Calculated properties

Be/Ti co-doped rocksalt GaN with 8.33% Be and 8.33% Ti on the cation sites, stress-free, Ga$_{40}$Be$_{4}$Ti$_{4}$N$_{48}$ SQS supercell, one configuration by r2SCAN+rVV10 → effective coordination number of N 5.3, mean bond length of N 2.057 Å
Ga+Gd co-substituted AlN in the zinc blende structure (cation site fractions: Ga 8.33%, Gd 8.33%), stress-free, Al$_{40}$Ga$_{4}$Gd$_{4}$N$_{48}$ SQS supercell, one configuration by r2SCAN+rVV10 → effective coordination number of N 3.8, mean bond length of N 1.913 Å
planar-constrained layered hexagonal phase of Al$_{0.67}$Sc$_{0.33}$N with 4.17% of the cations replaced by Si and 4.17% of the anions by C, stress-free, Al$_{30}$Sc$_{16}$Si$_{2}$C$_{2}$N$_{46}$ SQS supercell, one configuration by r2SCAN+rVV10 → effective coordination number of N 4.4, mean bond length of N 2.004 Å, effective coordination number of C 4.7, mean bond length of C 2.012 Å
zinc blende GaN with Mg on 12.5% of the cation sites and Mo on 4.17% of the cation sites, stress-free, one quasi-random Ga40Mg6Mo2N48 cell by r2SCAN+rVV10 → effective coordination number of N 3.9, mean bond length of N 1.952 Å
AlN in the flat-layer P6_3/mmc-type hexagonal structure (planarity imposed), with Zn on 8.33% and Ti on 8.33% of cation sites, on a wurtzite-phase (0001) template at -1% epitaxial strain, single quasirandom Al$_{40}$Zn$_{4}$Ti$_{4}$N$_{48}$ supercell by r2SCAN+rVV10 → effective coordination number of N 3.4, mean bond length of N 1.817 Å
AlN in the flat-layer P6_3/mmc-type hexagonal structure (planarity imposed), with Ca on 16.7% and Zr on 16.7% of cation sites, on a wurtzite-phase (0001) template at -1% epitaxial strain, single quasirandom Al$_{32}$Ca$_{8}$Zr$_{8}$N$_{48}$ supercell by r2SCAN+rVV10 → effective coordination number of N 3.1, mean bond length of N 1.888 Å
In/Y co-doped rocksalt AlN with 8.33% In and 8.33% Y on the cation sites, stress-free, Al$_{40}$In$_{4}$Y$_{4}$N$_{48}$ SQS supercell, one configuration by r2SCAN+rVV10 → effective coordination number of N 5.6, mean bond length of N 2.073 Å
AlN in the flat-layer P6_3/mmc-type hexagonal structure (planarity imposed), with Ga on 8.33% and La on 8.33% of cation sites, stress-free, Al$_{40}$Ga$_{4}$La$_{4}$N$_{48}$ SQS supercell, one configuration by r2SCAN+rVV10 → effective coordination number of N 4.0, mean bond length of N 1.952 Å
wurtzite GaN with Zn on 37.5% of the cation sites and W on 12.5% of the cation sites, stress-free, one quasi-random Ga24Zn18W6N48 cell by r2SCAN+rVV10 → effective coordination number of N 3.7, mean bond length of N 1.951 Å
layered hexagonal (held flat) Al0.67Sc0.33N with Y on 16.7% of the cation sites, clamped to the wurtzite phase's (0001) plane at +1% biaxial strain, one quasi-random Al24Sc16Y8N48 cell by r2SCAN+rVV10 → effective coordination number of N 3.8, mean bond length of N 2.001 Å
Zn+Ge co-substituted GaN in the zinc blende structure (cation site fractions: Zn 8.33%, Ge 8.33%), stress-free, Ga$_{40}$Zn$_{4}$Ge$_{4}$N$_{48}$ SQS supercell, one configuration by r2SCAN+rVV10 → effective coordination number of N 3.9, mean bond length of N 1.941 Å
Be+Sn co-substituted AlN in the zinc blende structure (cation site fractions: Be 8.33%, Sn 8.33%), stress-free, Al$_{40}$Be$_{4}$Sn$_{4}$N$_{48}$ SQS supercell, one configuration by r2SCAN+rVV10 → effective coordination number of N 3.9, mean bond length of N 1.895 Å
Be+Si co-substituted AlN in the zinc blende structure (cation site fractions: Be 4.17%, Si 4.17%), stress-free, Al$_{44}$Be$_{2}$Si$_{2}$N$_{48}$ SQS supercell, one configuration by r2SCAN+rVV10 → effective coordination number of N 4.0, mean bond length of N 1.877 Å
AlN in the flat-layer P6_3/mmc-type hexagonal structure (planarity imposed), with Ga on 12.5% and Y on 12.5% of cation sites, stress-free, Al$_{36}$Ga$_{6}$Y$_{6}$N$_{48}$ SQS supercell, one configuration by r2SCAN+rVV10 → effective coordination number of N 4.2, mean bond length of N 1.978 Å
GaN in the flat-layer P6_3/mmc-type hexagonal structure (planarity imposed), with Li on 12.5% and Ta on 12.5% of cation sites, stress-free, Ga$_{36}$Li$_{6}$Ta$_{6}$N$_{48}$ SQS supercell, one configuration by r2SCAN+rVV10 → effective coordination number of N 3.8, mean bond length of N 1.968 Å
Be/Ti co-doped rocksalt AlN with 8.33% Be and 8.33% Ti on the cation sites, stress-free, Al$_{40}$Be$_{4}$Ti$_{4}$N$_{48}$ SQS supercell, one configuration by r2SCAN+rVV10 → effective coordination number of N 5.7, mean bond length of N 2.006 Å